Calculated properties

Within r²SCAN+rVV10, Cl adatom on OH/H-terminated Si(100)-(2×1) (one of each per dimer, all OH on the same side of the row) (θ = 0.85 nm⁻²) (remark: a bond of the surface opens) is found to have a change in vacuum level on adsorption of 0.08 eV and an absolute Hirshfeld spin moment of the adsorbate of 0.07 μB.